Formula; Symmetry; Functional; Relative increase in electrical resistivity with temperature at 300 K [% per K]; 77 K resistivity [μΩ cm]; 8 nm wire resistivity at 300 K along the best of three axes [μΩ cm]; Current-weighted MFP at 300 K [nm]; Drude relaxation time at 300 K [fs]; Electronic thermal conductivity from the Wiedemann–Franz law at 300 K [W/m-K]
AsTeTi; Immm, #71; r²SCAN; 0.38; 6.6; 88; 22; 39; 14